DFT results

At the MACE-MPA-0 (machine-learned potential) level, ordered HgS$_{0.6}$Se$_{0.4}$ [R3m, #160] shows a shear modulus (Hill average) of 13.30 GPa, a Young's modulus (Hill average) of 36.22 GPa, a Poisson's ratio (Hill average) of 0.362, a longitudinal speed of sound in a polycrystal of 2.904 km/s, a transverse speed of sound in a polycrystal of 1.351 km/s and an elastic Debye temperature of 148.0 K.
According to PET-OMAD-S (machine-learned potential), WSeO$_{6}$ [P4mm, #99] has a shear modulus (Hill average) of 66.32 GPa, a Young's modulus (Hill average) of 163.6 GPa, an elastic constant C11 of 329.7 GPa, an elastic constant C12 of 134.8 GPa, an elastic constant C13 of 62.63 GPa and an elastic constant C33 of 65.98 GPa.
At the PBE level, double perovskite GdBa$_{2}$SbO$_{6}$ shows a shear modulus (Hill average) of 72.82 GPa, a Young's modulus (Hill average) of 183.3 GPa, an elastic constant C11 of 248.2 GPa, an elastic constant C12 of 65.86 GPa, an elastic constant C44 of 62.62 GPa and a largest spin moment on one atom of 6.755 μB.
According to PBE, ordered CuBr$_{0.5}$I$_{0.5}$ [Pmc2$_{1}$, #26] (in the unit cell of Cu$_{2}$ClI) has a shear modulus (Hill average) of 11.33 GPa and a Young's modulus (Hill average) of 31.90 GPa.
At the PBEsol level, sulfur [P3$_{1}$21, #152] shows a shear modulus (Hill average) of 6.88 GPa, a Young's modulus (Hill average) of 17.30 GPa, an elastic constant C11 of 7.18 GPa, an elastic constant C12 of 2.73 GPa and an elastic constant C13 of 7.26 GPa. When S (Fddd) is measured, the Young's modulus is 19.5 GPa. When S (amorphous, glassy) is measured, the shear modulus is 2.1 GPa (273 K).
At the MACE-MPA-0 (machine-learned potential) level, SnTi$_{2}$Sr$_{3}$O$_{9}$ [P$\bar{3}$m1, #164] shows a shear modulus (Hill average) of 95.80 GPa, a Young's modulus (Hill average) of 239.9 GPa, a Poisson's ratio (Hill average) of 0.252, a longitudinal speed of sound in a polycrystal of 7.315 km/s, a transverse speed of sound in a polycrystal of 4.212 km/s and an elastic Debye temperature of 596.3 K.
According to SevenNet-0 (machine-learned potential), SnHfSi$_{2}$O$_{8}$ [Immm, #71] has a shear modulus (Hill average) of 124.6 GPa and a Young's modulus (Hill average) of 319.6 GPa.
According to rev-vdW-DF2, theophrastite (H$_{2}$NiO$_{2}$) (input structure in space group C2/m) has a shear modulus (Hill average) of 41.35 GPa, a Young's modulus (Hill average) of 102.4 GPa, an elastic constant C11 of 172.5 GPa, an elastic constant C12 of 70.79 GPa, an elastic constant C13 of 28.79 GPa and an elastic constant C33 of 67.89 GPa.
At the MACE-MPA-0 (machine-learned potential) level, NbMo3 [Pm-3n] shows a shear modulus (Hill average) of 25.49 GPa, a Young's modulus (Hill average) of 72.81 GPa, an elastic constant C11 of 270.0 GPa, an elastic constant C12 of 118.9 GPa and an elastic constant C44 of 9.72 GPa.
At the PET-OMat-S (machine-learned potential) level, Cu$_{2}$IrNiCo$_{4}$ [P2/m, #10] shows a shear modulus (Hill average) of 83.66 GPa, a Young's modulus (Hill average) of 218.6 GPa, a Poisson's ratio (Hill average) of 0.307, a longitudinal speed of sound in a polycrystal of 5.249 km/s, a transverse speed of sound in a polycrystal of 2.772 km/s and an elastic Debye temperature of 406.4 K.
At the optB88-vdW level, ordered Ga$_{0.5}$Al$_{0.5}$Bi [P$\bar{4}$m2, #115] (remark: doubtful) shows a shear modulus (Hill average) of 18.30 GPa, a Young's modulus (Hill average) of 47.02 GPa, an elastic constant C11 of 65.31 GPa, an elastic constant C12 of 16.24 GPa, an elastic constant C13 of 27.98 GPa and an elastic constant C33 of 52.81 GPa.
At the PBEsol level, GaIn$_{2}$P$_{3}$ [I$\bar{4}$m2, #119] shows a shear modulus (Hill average) of 37.14 GPa, a Young's modulus (Hill average) of 95.00 GPa, an elastic constant C11 of 128.3 GPa, an elastic constant C12 of 30.36 GPa and an elastic constant C13 of 55.24 GPa.
At the SevenNet-0 (machine-learned potential) level, Ta$_{4}$RuCo [P4/mmm, #123] shows a shear modulus (Hill average) of 14.81 GPa, a Young's modulus (Hill average) of 43.22 GPa, an elastic constant C11 of 195.3 GPa, an elastic constant C12 of 166.8 GPa, an elastic constant C13 of 157.4 GPa and an elastic constant C33 of 239.0 GPa.
At the MACE-MPA-0 (machine-learned potential) level, Sn2Si3Ge5 [I-4m2] shows a shear modulus (Hill average) of 28.07 GPa, a Young's modulus (Hill average) of 73.40 GPa, an elastic constant C11 of 106.6 GPa, an elastic constant C12 of 34.69 GPa, an elastic constant C13 of 50.06 GPa and an elastic constant C33 of 88.91 GPa.
According to PBEsol, AlY$_{2}$InN$_{4}$ [P3m1, #156] has a shear modulus (Hill average) of 38.40 GPa, a Young's modulus (Hill average) of 104.8 GPa, an elastic constant C11 of 188.7 GPa, an elastic constant C12 of 106.0 GPa and an elastic constant C13 of 105.9 GPa.
At the MACE-MPA-0 (machine-learned potential) level, CuAu-ordered GaAlN2 [P-4m2] shows a shear modulus (Hill average) of 105.6 GPa, a Young's modulus (Hill average) of 262.8 GPa, an elastic constant C11 of 353.0 GPa, an elastic constant C12 of 36.15 GPa, an elastic constant C13 of 131.2 GPa and an elastic constant C33 of 235.8 GPa.
At the r²SCAN+D3(BJ) level, ordered AlAs$_{0.75}$P$_{0.25}$ [P$\bar{4}$3m, #215] shows a shear modulus (Hill average) of 47.07 GPa, a Young's modulus (Hill average) of 118.7 GPa, an elastic constant C11 of 124.8 GPa, an elastic constant C12 of 61.44 GPa and an elastic constant C44 of 61.36 GPa.
At the PET-OMat-S (machine-learned potential) level, Sn$_{2}$Cu$_{5}$Pd [Pmm2, #25] shows a shear modulus (Hill average) of 33.62 GPa, a Young's modulus (Hill average) of 91.49 GPa, a Poisson's ratio (Hill average) of 0.361, a longitudinal speed of sound in a polycrystal of 4.076 km/s, a transverse speed of sound in a polycrystal of 1.903 km/s and an elastic Debye temperature of 259.9 K.
According to r2SCAN, antifluorite beryllium carbide has a shear modulus (Hill average) of 238.7 GPa, a Young's modulus (Hill average) of 515.0 GPa, an elastic constant C11 of 597.6 GPa, an elastic constant C12 of 6.98 GPa and an elastic constant C44 of 206.9 GPa. Experiment gives it a Young's modulus of 313.81 GPa (293 K).
At the rigid-ion Morse (force field) level, Co$_{3}$MgO$_{4}$ [P2/m, #10] (remark: doubtful) shows a shear modulus (Hill average) of 96.03 GPa, a Young's modulus (Hill average) of 240.4 GPa, a Poisson's ratio (Hill average) of 0.252, a longitudinal speed of sound in a polycrystal of 7.086 km/s, a transverse speed of sound in a polycrystal of 4.081 km/s and an elastic Debye temperature of 636.1 K.
At the PET-OMAD-S (machine-learned potential) level, MoCr$_{3}$O$_{12}$ [R$\bar{3}$, #148] shows a shear modulus (Hill average) of 68.55 GPa, a Young's modulus (Hill average) of 143.8 GPa, an elastic constant C11 of 148.1 GPa, an elastic constant C12 of 2.03 GPa, an elastic constant C13 of 6.55 GPa and an elastic constant C33 of 151.5 GPa.
At the MACE-MPA-0 (machine-learned potential) level, MnLi$_{2}$F$_{4}$ [Cmmm, #65] shows a shear modulus (Hill average) of 26.62 GPa and a Young's modulus (Hill average) of 70.50 GPa.
At the MEAM (force field) level, AgZr [Pm$\bar{3}$m, #221] shows a shear modulus (Hill average) of 30.42 GPa, a Young's modulus (Hill average) of 83.39 GPa, an energy relative to the P4/nmm structure of -33.01 meV/atom and a Poisson's ratio (Hill average) of 0.371.
According to SevenNet-l3i5+D3(BJ) (machine-learned potential), scandium aluminate [R3, #146] (R3 chemical order, 71% hetero-pairs) has a shear modulus (Hill average) of 95.35 GPa, a Young's modulus (Hill average) of 246.8 GPa, a highest zone-centre vibration of the computed cell of 735.3 cm⁻¹ and an energy relative to the R3c order of 41.50 meV/atom. As measured, ScAlO3 (perovskite, Pnma) has a shear modulus of 140 GPa (isotropic aggregate).
At the PET-OMat-S+D3(BJ) (machine-learned potential) level, diphosphorus triselenide [R$\bar{3}$m, #166] shows a shear modulus (Hill average) of 20.81 GPa, a Young's modulus (Hill average) of 52.52 GPa, an elastic constant C11 of 96.17 GPa, an elastic constant C12 of 30.70 GPa, an elastic constant C13 of 18.68 GPa and an elastic constant C33 of 39.01 GPa.
According to SevenNet-0 (machine-learned potential), Sn$_{2}$CSi$_{5}$ [P$\bar{4}$2m, #111] has a shear modulus (Hill average) of 24.90 GPa, a Young's modulus (Hill average) of 67.25 GPa, an elastic constant C11 of 98.51 GPa, an elastic constant C12 of 63.89 GPa, an elastic constant C13 of 62.38 GPa and an elastic constant C33 of 99.78 GPa.
According to MACE-MPA-0 (machine-learned potential), TiZr$_{2}$SiO$_{8}$ [I$\bar{4}$m2, #119] has a shear modulus (Hill average) of 71.29 GPa, a Young's modulus (Hill average) of 190.6 GPa, an elastic constant C11 of 332.7 GPa, an elastic constant C12 of 71.88 GPa, an elastic constant C13 of 137.6 GPa and an elastic constant C33 of 424.1 GPa.
At the PET-OMat-S (machine-learned potential) level, MgLi$_{2}$ [Cmcm, #63] shows a shear modulus (Hill average) of 8.13 GPa, a Young's modulus (Hill average) of 21.46 GPa, a Poisson's ratio (Hill average) of 0.320, a longitudinal speed of sound in a polycrystal of 5.438 km/s, a transverse speed of sound in a polycrystal of 2.797 km/s and an elastic Debye temperature of 341.6 K.
At the PET-OMat-S (machine-learned potential) level, CoFeCeGe$_{2}$ [I$\bar{4}$m2, #119] shows a shear modulus (Hill average) of 67.05 GPa, a Young's modulus (Hill average) of 167.9 GPa, an elastic constant C11 of 191.6 GPa, an elastic constant C12 of 86.20 GPa, an elastic constant C13 of 74.16 GPa and an elastic constant C33 of 168.9 GPa.
At the SevenNet-l3i5 (machine-learned potential) level, cubic distrontium silicide [Fm$\bar{3}$m, #225] shows a shear modulus (Hill average) of 14.62 GPa, a Young's modulus (Hill average) of 37.60 GPa, an elastic constant C11 of 57.31 GPa, an elastic constant C12 of 15.18 GPa, an elastic constant C44 of 11.41 GPa and a Poisson's ratio (Hill average) of 0.285.
According to PET-OMat-S (machine-learned potential), Ta$_{3}$ZrSi$_{4}$ [Pmmm, #47] has a shear modulus (Hill average) of 67.52 GPa, a Young's modulus (Hill average) of 176.8 GPa, a Poisson's ratio (Hill average) of 0.309, a longitudinal speed of sound in a polycrystal of 5.093 km/s, a transverse speed of sound in a polycrystal of 2.675 km/s and an elastic Debye temperature of 350.4 K.
According to SevenNet-0 (machine-learned potential), Ag$_{3}$BSe$_{3}$ [R$\bar{3}$c, #167] (remark: doubtful: it relaxed to a cell whose proportions differ from the given one's by over 8%) has a shear modulus (Hill average) of 9.20 GPa, a Young's modulus (Hill average) of 25.53 GPa, an elastic constant C11 of 48.38 GPa, an elastic constant C12 of 31.04 GPa, an elastic constant C13 of 33.90 GPa and an elastic constant C33 of 44.93 GPa.